Simulation summary

1. the gas-phase oxidative addition Ir(MeCp) + CH4 → IrH(MeCp)(CH3): transition-state theory with Eckart tunneling on PW6B95-D3(BJ)//ωB97X-D3(BJ) (remark: the same calculation in ωB97M-V missed its lab check on rates; a lower saddle may exist; one step's saddle wasn't found in DFT; needs a change of spin, so may be far slower; overstated, as the saddle lies below the reactants; may be far slower at low pressure; strong spin-orbit coupling is left out) log10 k (k in cm³ molecule⁻¹ s⁻¹, 100 °C, singlet path, high-pressure limit) -9.3, log10 k (k in cm³ molecule⁻¹ s⁻¹, 200 °C, singlet path, high-pressure limit) -9.4, log10 k (k in cm³ molecule⁻¹ s⁻¹, 300 °C, singlet path, high-pressure limit) -9.8, log10 k (k in cm³ molecule⁻¹ s⁻¹, 400 °C, singlet path, high-pressure limit) -10.2
2. vapor-phase ligand metathesis of SiHCl₃ with Al(CH₃)₃ giving SiHCl₂CH₃ and Al(CH₃)₂Cl: transition-state theory with Eckart tunneling on ωB97M-V//ωB97X-D3(BJ) (remark: not checked against measurements) log10 of the bimolecular rate constant in cm³/(molecule·s) at 100 °C (high-pressure limit) -24.5, log10 of the bimolecular rate constant in cm³/(molecule·s) at 200 °C (high-pressure limit) -22.5, log10 of the bimolecular rate constant in cm³/(molecule·s) at 300 °C (high-pressure limit) -21.2, log10 of the bimolecular rate constant in cm³/(molecule·s) at 400 °C (high-pressure limit) -20.2
3. gas-phase NH₃ activation by Pt(CH₃)₂(CO) through oxidative addition to yield PtH(CH₃)₂(NH₂)(CO): transition-state theory with Eckart tunneling on PBE0-D3(BJ)//ωB97X-D3(BJ) (remark: the same calculation in ωB97M-V missed its lab check on rates; may be far slower at low pressure) log10 of the bimolecular rate constant in cm³/(molecule·s) at 100 °C (high-pressure limit) -27.4, log10 of the bimolecular rate constant in cm³/(molecule·s) at 200 °C (high-pressure limit) -24.5, log10 of the bimolecular rate constant in cm³/(molecule·s) at 300 °C (high-pressure limit) -22.5, log10 of the bimolecular rate constant in cm³/(molecule·s) at 400 °C (high-pressure limit) -21.1
4. vapor-phase ligand metathesis of MoOCl₄ with AlH(CH₃)₂ giving MoH(O)Cl₃ and Al(CH₃)₂Cl: transition-state theory with Eckart tunneling on r2SCAN-D4//ωB97X-D3(BJ) (remark: not checked against measurements; in ωB97M-V at 300 °C it's limited by collisions, so only an upper bound; a lower saddle may exist; overstated, as the saddle lies below the reactants) log10 of the bimolecular rate constant in cm³/(molecule·s) at 100 °C (high-pressure limit) -9.5, log10 of the bimolecular rate constant in cm³/(molecule·s) at 200 °C (high-pressure limit) -9.4, log10 of the bimolecular rate constant in cm³/(molecule·s) at 300 °C (high-pressure limit) -9.4, log10 of the bimolecular rate constant in cm³/(molecule·s) at 400 °C (high-pressure limit) -9.4
5. the gas-phase abstraction Ta((CH3)3CN)(N(CH3)2)3 + H → Ta((CH3)3CN)(CH3NCH2)(N(CH3)2)2 + H2: transition-state theory with Eckart tunneling on PW6B95-D3(BJ)//ωB97X-D3(BJ) (remark: not checked against measurements) log10 of the bimolecular rate constant in cm³/(molecule·s) at 100 °C (high-pressure limit) -11.1, log10 of the bimolecular rate constant in cm³/(molecule·s) at 200 °C (high-pressure limit) -10.9, log10 of the bimolecular rate constant in cm³/(molecule·s) at 300 °C (high-pressure limit) -10.7, log10 of the bimolecular rate constant in cm³/(molecule·s) at 400 °C (high-pressure limit) -10.6
6. gas-phase reaction Si(OCH3)3(CH2CH2CH3) + Si(OH)3(Si(OH)3) → Si(OCH3)2(Si(OH)3)(CH2CH2CH3) + Si(OH)3(OCH3), second reactant: a molecular model of an oxygen vacancy, which is an Si-Si bond; surface modeled: silica: transition-state theory with Eckart tunneling on ωB97M-V//ωB97X-D3(BJ) (remark: not checked against measurements) log10 of the bimolecular rate constant in cm³/(molecule·s) at 100 °C (high-pressure limit) -35.6, log10 of the bimolecular rate constant in cm³/(molecule·s) at 200 °C (high-pressure limit) -32.1, log10 of the bimolecular rate constant in cm³/(molecule·s) at 300 °C (high-pressure limit) -29.7, log10 of the bimolecular rate constant in cm³/(molecule·s) at 400 °C (high-pressure limit) -28.0
7. the gas-phase reaction Al(CH3CH(CH3)O)(CH3)2 + cyclo[NHSiH2NHSiH2] → Al(NHSiH2NHSiH2CH3)(CH3CH(CH3)O)(CH3), second reactant: a molecular model of a silazane ring of two Si; surface modeled: silicon nitride: transition-state theory with Eckart tunneling on PBE0-D3(BJ)//ωB97X-D3(BJ) (remark: not checked against measurements; a structure keeps a stray imaginary mode; overstated, as the saddle lies below the reactants) log10 of the bimolecular rate constant in cm³/(molecule·s) at 100 °C (high-pressure limit) -12.5, log10 of the bimolecular rate constant in cm³/(molecule·s) at 200 °C (high-pressure limit) -13.4, log10 of the bimolecular rate constant in cm³/(molecule·s) at 300 °C (high-pressure limit) -13.9, log10 of the bimolecular rate constant in cm³/(molecule·s) at 400 °C (high-pressure limit) -14.3
8. reaction of WOF₄ with HCl to form WOClF₃ and HF in the gas phase: transition-state theory with Eckart tunneling on PW6B95-D3(BJ)//ωB97X-D3(BJ) (remark: the same calculation in ωB97M-V missed its lab check on rates) log10 of the bimolecular rate constant in cm³/(molecule·s) at 100 °C (high-pressure limit) -20.5, log10 of the bimolecular rate constant in cm³/(molecule·s) at 200 °C (high-pressure limit) -19.0, log10 of the bimolecular rate constant in cm³/(molecule·s) at 300 °C (high-pressure limit) -17.9, log10 of the bimolecular rate constant in cm³/(molecule·s) at 400 °C (high-pressure limit) -17.1